Calculated properties

When Y(CN2)F [P21/m] is calculated with DFT-r2SCAN, the maximum phonon frequency is 2246 cm-1, the highest zone-center longitudinal optical phonon frequency is 2245 cm-1, the centroid of the phonon DOS is 510 cm-1, the TD derived from the average phonon frequency is 978 K, the width of the largest phonon bandgap is 729 cm-1 and the vibrational zero-point energy is 94.8 meV per atom. When ordered TiGe0.25Si1.75 [P-1] is calculated with DFT-r2SCAN, the maximum phonon frequency is 456 cm-1, the centroid of the phonon DOS is 279 cm-1, the TD derived from the average phonon frequency is 535 K, the width of the largest phonon bandgap is 17 cm-1, the vibrational zero-point energy is 51.9 meV per atom and the cv at 298 K is 0.555 J/(g K). We ran r2SCAN+rVV10 on CaSb2F12 [P-1] and found that its maximum phonon frequency is 721 cm-1, its highest zone-center longitudinal optical phonon frequency is 721 cm-1, its centroid of the phonon DOS is 303 cm-1, its TD derived from the average phonon frequency is 581 K, its width of the largest phonon bandgap is 139 cm-1 and its vibrational zero-point energy is 56.3 meV per atom. We ran DFT-r2SCAN on F5SbSr [Pbcm] and found that its maximum phonon frequency is 553 cm-1, its highest zone-center longitudinal optical phonon frequency is 553 cm-1, its centroid of the phonon DOS is 231 cm-1, its TD derived from the average phonon frequency is 443 K, its width of the largest phonon bandgap is 27 cm-1 and its vibrational zero-point energy is 42.9 meV per atom. We ran DFT-r2SCAN on Gd2S3-type O3Sc2 and found that its maximum phonon frequency is 716 cm-1, its highest zone-center longitudinal optical phonon frequency is 716 cm-1, its centroid of the phonon DOS is 368 cm-1, its TD derived from the average phonon frequency is 705 K, its width of the largest phonon bandgap is 0 cm-1 and its vibrational zero-point energy is 68.4 meV per atom. We ran r2SCAN+U on FeO4Y [I41/amd] and found that its maximum phonon frequency is 863 cm-1, its highest zone-center longitudinal optical phonon frequency is 802 cm-1, its centroid of the phonon DOS is 352 cm-1, its TD derived from the average phonon frequency is 674 K, its width of the largest phonon bandgap is 93 cm-1 and its vibrational zero-point energy is 65.4 meV per atom. We ran DFT-r2SCAN on Al2CrInS6 [C2/c] and found that its maximum phonon frequency is 512 cm-1, its highest zone-center longitudinal optical phonon frequency is 512 cm-1, its centroid of the phonon DOS is 252 cm-1, its TD derived from the average phonon frequency is 484 K, its width of the largest phonon bandgap is 28 cm-1 and its vibrational zero-point energy is 46.9 meV per atom. We ran DFT-r2SCAN on ordered Mg0.75Zn0.25O [Pm-3m] and found that its maximum phonon frequency is 675 cm-1, its highest zone-center longitudinal optical phonon frequency is 675 cm-1, its centroid of the phonon DOS is 366 cm-1, its TD derived from the average phonon frequency is 702 K, its width of the largest phonon bandgap is 0 cm-1 and its vibrational zero-point energy is 68.1 meV per atom. When La5NO2S4 [C2/m] is calculated with DFT-r2SCAN, the maximum phonon frequency is 532 cm-1, the highest zone-center longitudinal optical phonon frequency is 532 cm-1, the centroid of the phonon DOS is 211 cm-1, the TD derived from the average phonon frequency is 405 K, the width of the largest phonon bandgap is 0 cm-1 and the vibrational zero-point energy is 39.3 meV per atom. When AlCr3Mn2Se8 [R-3m] is calculated with DFT-r2SCAN, the maximum phonon frequency is 333 cm-1, the highest zone-center longitudinal optical phonon frequency is 330 cm-1, the centroid of the phonon DOS is 179 cm-1, the TD derived from the average phonon frequency is 343 K, the width of the largest phonon bandgap is 8 cm-1 and the vibrational zero-point energy is 33.3 meV per atom. When γ-Ag3IS is calculated with DFT-r2SCAN, the maximum phonon frequency is 263 cm-1 and the highest zone-center longitudinal optical phonon frequency is 262 cm-1. When zinc-blende GaP is calculated with DFT-r2SCAN, the maximum phonon frequency is 397 cm-1, the highest zone-center longitudinal optical phonon frequency is 397 cm-1, the centroid of the phonon DOS is 251 cm-1, the TD derived from the average phonon frequency is 482 K, the width of the largest phonon bandgap is 77 cm-1 and the vibrational zero-point energy is 46.8 meV per atom. When it is measured, the zone-centre LO phonon is 403 cm⁻¹ (300 K, Raman) and the Debye temperature is 460 K (zincblende, 300 K). When Al2B2O7Sr [R-3c] is calculated with DFT-r2SCAN, the maximum phonon frequency is 1406 cm-1, the highest zone-center longitudinal optical phonon frequency is 1406 cm-1, the centroid of the phonon DOS is 539 cm-1, the TD derived from the average phonon frequency is 1034 K, the width of the largest phonon bandgap is 254 cm-1 and the vibrational zero-point energy is 100.2 meV per atom. We ran DFT-r2SCAN on B2CNi2Pr [I4/mmm] and found that its maximum phonon frequency is 1252 cm-1, its centroid of the phonon DOS is 367 cm-1, its TD derived from the average phonon frequency is 704 K, its width of the largest phonon bandgap is 405 cm-1, its vibrational zero-point energy is 68.3 meV per atom and its cv at 298 K is 0.393 J/(g K). When As2Sn2Te5 [P-3m1] is calculated with r2SCAN+rVV10 (remark: has imaginary modes; may be too low, without LO-TO splitting), the maximum phonon frequency is 179 cm-1. We ran r2SCAN+rVV10 on In2Se5 [I4/m] and found that its maximum phonon frequency is 246 cm-1, its centroid of the phonon DOS is 130 cm-1, its TD derived from the average phonon frequency is 249 K, its width of the largest phonon bandgap is 0 cm-1, its vibrational zero-point energy is 24.1 meV per atom and its cv at 298 K is 0.269 J/(g K). We ran r2SCAN+U on CoF6Si [R-3] and found that its maximum phonon frequency is 848 cm-1, its highest zone-center longitudinal optical phonon frequency is 846 cm-1, its centroid of the phonon DOS is 372 cm-1, its TD derived from the average phonon frequency is 714 K, its width of the largest phonon bandgap is 99 cm-1 and its vibrational zero-point energy is 69.3 meV per atom. We ran DFT-r2SCAN on BaHf2Mg2O7 [I4/mmm] and found that its maximum phonon frequency is 819 cm-1, its highest zone-center longitudinal optical phonon frequency is 759 cm-1, its centroid of the phonon DOS is 327 cm-1, its TD derived from the average phonon frequency is 628 K, its width of the largest phonon bandgap is 70 cm-1 and its vibrational zero-point energy is 60.9 meV per atom. When Cl8Li6Mg Suzuki phase is calculated with DFT-r2SCAN, the maximum phonon frequency is 399 cm-1, the centroid of the phonon DOS is 194 cm-1, the TD derived from the average phonon frequency is 372 K, the width of the largest phonon bandgap is 0 cm-1, the vibrational zero-point energy is 36.0 meV per atom and the cv at 298 K is 0.988 J/(g K). We ran DFT-r2SCAN on GdYV2O8 [I-4m2] and found that its maximum phonon frequency is 962 cm-1, its highest zone-center longitudinal optical phonon frequency is 953 cm-1, its centroid of the phonon DOS is 384 cm-1, its TD derived from the average phonon frequency is 737 K, its width of the largest phonon bandgap is 266 cm-1 and its vibrational zero-point energy is 71.5 meV per atom. When Ac4Cu3MnO12 [Im-3m] is calculated with r2SCAN+U (remark: has imaginary modes; may be too low, without LO-TO splitting), the maximum phonon frequency is 627 cm-1. When Au3F8 [P21/c] is calculated with r2SCAN+rVV10, the maximum phonon frequency is 624 cm-1, the highest zone-center longitudinal optical phonon frequency is 624 cm-1, the centroid of the phonon DOS is 266 cm-1, the TD derived from the average phonon frequency is 511 K, the width of the largest phonon bandgap is 113 cm-1 and the vibrational zero-point energy is 49.5 meV per atom. When ordered Cs0.5Rb1.5Se [Pmc21] is calculated with r2SCAN+rVV10, the maximum phonon frequency is 152 cm-1, the highest zone-center longitudinal optical phonon frequency is 152 cm-1, the centroid of the phonon DOS is 74 cm-1, the TD derived from the average phonon frequency is 142 K, the width of the largest phonon bandgap is 0 cm-1 and the vibrational zero-point energy is 13.8 meV per atom. We ran DFT-r2SCAN on Cu2GeS3 [P31m] and found that its maximum phonon frequency is 381 cm-1. We ran DFT-r2SCAN on ε-Lu2S3 and found that its maximum phonon frequency is 343 cm-1, its centroid of the phonon DOS is 183 cm-1, its TD derived from the average phonon frequency is 351 K, its width of the largest phonon bandgap is 44 cm-1, its vibrational zero-point energy is 34.0 meV per atom and its cv at 298 K is 0.259 J/(g K). In experiments on it, the Debye temperature is 266 K (ε, Al2O3 structure). We ran DFT-r2SCAN on Al3C3Y [P63/mmc] (remark: has imaginary modes; may be too low, without LO-TO splitting) and found that its maximum phonon frequency is 861 cm-1. When As2CaCo2 [I4/mmm] is calculated with DFT-r2SCAN, the maximum phonon frequency is 280 cm-1, the centroid of the phonon DOS is 187 cm-1, the TD derived from the average phonon frequency is 358 K, the width of the largest phonon bandgap is 0 cm-1, the vibrational zero-point energy is 34.7 meV per atom and the cv at 298 K is 0.376 J/(g K). When Al4O7Sr [C2/c] is calculated with DFT-r2SCAN, the maximum phonon frequency is 1016 cm-1, the highest zone-center longitudinal optical phonon frequency is 1016 cm-1, the centroid of the phonon DOS is 458 cm-1, the TD derived from the average phonon frequency is 879 K, the width of the largest phonon bandgap is 0 cm-1 and the vibrational zero-point energy is 85.2 meV per atom. When Ag5PS4Cl2 [Amm2] is calculated with DFT-r2SCAN, the maximum phonon frequency is 525 cm-1, the highest zone-center longitudinal optical phonon frequency is 525 cm-1, the centroid of the phonon DOS is 168 cm-1, the TD derived from the average phonon frequency is 322 K, the width of the largest phonon bandgap is 95 cm-1 and the vibrational zero-point energy is 31.2 meV per atom. We ran DFT-r2SCAN on Al4Gd4O11 [Pm] and found that its maximum phonon frequency is 755 cm-1, its highest zone-center longitudinal optical phonon frequency is 742 cm-1, its centroid of the phonon DOS is 376 cm-1, its TD derived from the average phonon frequency is 722 K, its width of the largest phonon bandgap is 23 cm-1 and its vibrational zero-point energy is 70.0 meV per atom. When V3AlC2 [P63/mmc] is calculated with DFT-r2SCAN, the maximum phonon frequency is 742 cm-1, the centroid of the phonon DOS is 407 cm-1, the TD derived from the average phonon frequency is 780 K, the width of the largest phonon bandgap is 210 cm-1, the vibrational zero-point energy is 75.6 meV per atom and the cv at 298 K is 0.531 J/(g K). When YCu2InO4 [P-3m1] is calculated with DFT-r2SCAN, the maximum phonon frequency is 730 cm-1, the centroid of the phonon DOS is 305 cm-1, the TD derived from the average phonon frequency is 585 K, the width of the largest phonon bandgap is 110 cm-1, the vibrational zero-point energy is 56.7 meV per atom and the cv at 298 K is 0.409 J/(g K).